DFT results

At the DFT-r2SCAN level, Ga3Ta2Zr3 (P6_3/mcm, no. 193) shows an absorption cross section per unit volume of a small sphere in water from 400 to 700 nm of 14 μm²/μm³ and an absorption cross section per unit volume of a small sphere in water from 700 to 1350 nm of 4.2 μm²/μm³.

According to DFT-r2SCAN, CuGe2Hf2 (C2/m, no. 12) has a single-crystal elastic constant C11 of 246 GPa, a single-crystal elastic constant C12 of 111 GPa, a single-crystal elastic constant C13 of 70.9 GPa, a single-crystal elastic constant C22 of 226 GPa, a single-crystal elastic constant C23 of 124 GPa and a single-crystal elastic constant C33 of 258 GPa.

According to DFT-r2SCAN, Ag2AuIn (F-43m, no. 216) has a spectral reflectance R(λ) at 450 nm of 58 %, a spectral reflectance R(λ) at 550 nm of 54 %, a spectral reflectance R(λ) at 633 nm of 68 % and a spectral reflectance R(λ) at 650 nm of 79 %.

At the DFT-r2SCAN level, CCo2La2Zn2 (C2/m, no. 12) shows a ρλ product along the least favorable axis of 46.0 ×10⁻¹⁶ Ω m².

At the DFT-r2SCAN level, Ca3S8Sc3Zn (R-3m, no. 166) shows an average Bader volume of Ca of 13.0 Å^3, an average Bader volume of Zn of 11.4 Å^3, an average Bader volume of Sc of 10.4 Å^3 and an average Bader volume of S of 29.0 Å^3.

According to DFT-r2SCAN, La5PtAg2 (Pbam) has an absorption cross section per unit volume of a small sphere in water from 400 to 700 nm of 26 μm²/μm³ and an absorption cross section per unit volume of a small sphere in water from 700 to 1350 nm of 4.7 μm²/μm³.

According to DFT-HSE06, CaSn2N2 (R-3m) has a calculated direct gap E_g^dir of 1.92 eV, a calculated fundamental gap including spin–orbit effects of 1.87 eV and a calculated minimum direct band gap with spin-orbit coupling of 1.92 eV.

According to r2SCAN+U, CuFeMg14O16 (Pmmm, no. 47) has a n(Cu 3d) per atom summed over filled states of 9.5, a normalized first moment of the occupied Cu 3d projected density of states about E_F of -2.13 eV, a n(Fe 3d) per atom summed over filled states of 6.0, a normalized first moment of the occupied Fe 3d projected density of states about E_F of -4.99 eV, a n(O 2p) per atom summed over filled states of 5.5 and a normalized first moment of the occupied O 2p projected density of states about E_F of -4.30 eV.

At the DFT-r2SCAN level, Co2Ge2La (I4/mmm, no. 139) (remark: With all its spins parallel, the crystal lies 25 meV per spin above this order in r2SCAN, which is far less than in the model. So its spins don't follow the model, and none of these values can be relied on) shows a mean Co spin magnetic moment including the spin polarization it induces of 1.06 μ_B.

According to r2SCAN+rVV10, Cl4OTc (P2_1/c, no. 14) has an average Bader volume of Tc of 11.7 Å^3, an average Bader volume of O of 16.7 Å^3 and an average Bader volume of Cl of 27.9 Å^3.

At the r2SCAN+U level, olivine CoMgO4Si shows a convex hull distance ΔE_hull of 0.0 meV/atom and a density ρ of 3.98 g/cc.

At the r2SCAN+rVV10 level, AsBaSe2 (C2, no. 5) shows a density of states effective mass for electrons of 0.78 m_e, an effective density of states in the conduction band at 300 K of 1.7e+19 per cm³, an energy separation between the two lowest conduction bands of 0.92 eV, a m_h* of 0.88 m_e, a density of states effective mass of holes of 1.5 m_e and an effective density of states in the valence band at 300 K of 4.8e+19 per cm³.

According to DFT-r2SCAN, Y12Rh6Sn (Im-3) has a calculated band-gap energy of 0.00 eV.

According to r2SCAN+rVV10, rubidium germanium tribromide (R3m, no. 160) has a first-neighbor distance r(Ge–Br) of 2.56 Å and a first-neighbor distance r(Rb–Br) of 3.85 Å.

At the DFT-r2SCAN level, IrNa3O8Y3 (R-3m, no. 166) shows a net magnetic moment μ of 0.00 μ_B/atom.

At the r2SCAN+U level, NaFe(SO4)F·2H2O (P2_1/m, no. 11) shows a net magnetic moment μ of 0.00 μ_B/atom.